DFT results

Compound & Space group & Case & Functional & Remark & Result \\
\hline
TaHf$_2$Si$_9$C$_{12}$ & P31m, trigonal & - & GFN1-xTB (tight binding) & - & density of states within about 0.4 eV of the Fermi level 0.239 states/eV per atom; energy of mixing from TaSi3C4 and HfSi3C4 in the P3m1 structure -120.7 meV/atom \\
AuPTeI & Pmc21 & - & GGA-PBE & - & density of states within about 0.4 eV of the Fermi level 0.424 states/eV per atom \\
L11 CuNi & R$\bar{3}$m, rhombohedral & point defect Au$_{Cu}$, 25% Au-doped & TPSS & - & density of states within about 0.4 eV of the Fermi level 1.078 states/eV per atom; largest spin moment on one atom 0.336 μB \\
S-phase Al$_2$CuMg & - & - & GGA-PBEsol & - & density of states within about 0.4 eV of the Fermi level 0.271 states/eV per atom \\
InGa3 & Pmmm & - & GGA-PBEsol & - & density of states within about 0.4 eV of the Fermi level 0.416 states/eV per atom \\
Sn$_2$CoMn & Fm$\bar{3}$m, cubic & point defect Pb$_{Sn}$, 6.25% Pb-doped & GGA-PBEsol & not the ground state & density of states within about 0.4 eV of the Fermi level 1.137 states/eV per atom; spin polarisation near the Fermi level -42.86 %; net spin moment of the cell 22.81 μB; largest spin moment on one atom 2.677 μB \\
L10 PtPd & - & point defect Pt$_{Pd}^{0}$, 32-atom supercell & GGA-PBE & doubtful & density of states within about 0.4 eV of the Fermi level 1.559 states/eV per atom \\
Al$_2$Zr$_4$CS & P$\bar{3}$m1, trigonal & - & GGA-PBEsol & - & density of states within about 0.4 eV of the Fermi level 0.481 states/eV per atom \\
TaVNbN3 & P3 & - & TPSS & - & density of states within about 0.4 eV of the Fermi level 0.221 states/eV per atom; energy of mixing from Ta2NbN3 and V2NbN3 in the P-62m structure 13.03 meV/atom \\
Zr$_4$CuLiS$_8$ & I$\bar{4}$m2, tetragonal & point defect Cu$_{S}^{0}$ (next to 1 Li and 3 Zr), 28-atom supercell & RPBE & - & density of states within about 0.4 eV of the Fermi level 0.427 states/eV per atom \\
Al4HfZrC5 & R3m & - & WC & - & density of states within about 0.4 eV of the Fermi level 0.155 states/eV per atom \\
Sn$_2$Cu$_3$Ag$_3$ & Pm, monoclinic & point defect Cd$_{Ag}$ (site 3 of 3), 1 of 12 replaced & GGA-PBEsol & - & density of states within about 0.4 eV of the Fermi level 0.242 states/eV per atom \\
ordered NbSe$_{1.75}$Te$_{0.25}$ & P3m1, trigonal & point defect V$_{Se}^{0}$ (site 2 of 7), 36-atom supercell & PBE+D3(BJ) & doubtful & density of states within about 0.4 eV of the Fermi level 0.705 states/eV per atom \\
TaTiO$_4$ & Pmma, orthorhombic & - & GGA-PBE & doubtful & density of states within about 0.4 eV of the Fermi level 0.323 states/eV per atom \\
delta-WN & P-6m2 & Sb substituting for W, 25% Sb & optB88-vdW & - & density of states within about 0.4 eV of the Fermi level 0.366 states/eV per atom \\
RuNiSi$_4$ & P4/mmm, tetragonal & - & r2SCAN meta-GGA & doubtful & density of states within about 0.4 eV of the Fermi level 0.352 states/eV per atom \\
RuIrO$_4$ & Cmmm, orthorhombic & - & GGA-PBEsol & - & density of states within about 0.4 eV of the Fermi level 0.532 states/eV per atom \\
Ta$_5$Ge$_3$ & I4/mcm, tetragonal & - & LAK & - & density of states within about 0.4 eV of the Fermi level 0.337 states/eV per atom \\
Ta2NbCN2 & P1 & Hf substituting for Nb, 1 in 6 & r2SCAN meta-GGA & - & density of states within about 0.4 eV of the Fermi level 0.241 states/eV per atom \\
α-SnO & P4/nmm, tetragonal & - & DFT-LDA & - & density of states within about 0.4 eV of the Fermi level 0.042 states/eV per atom \\
Ti$_2$P & P31m, trigonal & point defect S$_{P}$ (site 2 of 2), 1 of 9 replaced & GGA-PBE & doubtful & density of states within about 0.4 eV of the Fermi level 0.788 states/eV per atom \\
Sn$_2$TiSSe$_5$ & Cm, monoclinic & point defect Bi$_{Sn}$ (next to 1 S and 5 Se), 1 of 6 replaced & r2SCAN+rVV10 & - & density of states within about 0.4 eV of the Fermi level 0.225 states/eV per atom \\
hcp Li & P6$_3$/mmc, hexagonal & - & GGA-PBE & - & density of states within about 0.4 eV of the Fermi level 0.440 states/eV per atom \\
MnCrSb$_2$ & Pnnm, orthorhombic & - & GGA-PBEsol & - & density of states within about 0.4 eV of the Fermi level 0.629 states/eV per atom; largest spin moment on one atom 2.888 μB \\
Mo$_3$NbS$_3$Se$_2$Te$_3$ & Pm, monoclinic & - & rev-vdW-DF2 & doubtful & density of states within about 0.4 eV of the Fermi level 0.312 states/eV per atom \\
Pt$_2$HfSeTe$_5$ & P3m1, trigonal & point defect I$_{Te}$ (site 4 of 5), 1 of 20 replaced & PBE+D3(BJ) & doubtful & density of states within about 0.4 eV of the Fermi level 0.359 states/eV per atom \\
TaWMo2N4 & P3m1 & neutral Mo-on-W antisite, 32-atom cell & GGA-PBEsol & - & density of states within about 0.4 eV of the Fermi level 0.679 states/eV per atom \\
ordered Hf$_{0.8}$Zr$_{0.2}$N & I4/mmm, tetragonal & point defect O$_{N}$ (next to 2 Hf and 4 Zr), 20% O-doped & WC & - & density of states within about 0.4 eV of the Fermi level 0.328 states/eV per atom \\
RhMnP$_4$ & P2/m, monoclinic & - & GGA-PBE & - & density of states within about 0.4 eV of the Fermi level 0.307 states/eV per atom; spin polarisation near the Fermi level -8.02 %; largest spin moment on one atom 0.086 μB \\
Al$_2$Cu$_2$Ti$_3$ & I4mm, tetragonal & point defect Pt$_{Cu}$ (site 2 of 2), 25% Pt-doped & GGA-PBEsol & - & density of states within about 0.4 eV of the Fermi level 0.748 states/eV per atom \\
C14 Laves phase Fe$_2$Ti & P6$_3$/mmc, hexagonal & point defect Mo$_{Fe}$ (site 2 of 2), 12.5% Mo-doped & DFT-LDA & doubtful: the average over energy may be far from the value at the Fermi level itself, and can even change the other way & density of states within about 0.4 eV of the Fermi level 1.382 states/eV per atom \\
NbTaTi$_2$B$_8$ & Pmmm, orthorhombic & point defect V$_{B}^{0}$ (site 1 of 2), 24-atom supercell & GGA-PBEsol & - & density of states within about 0.4 eV of the Fermi level 0.175 states/eV per atom \\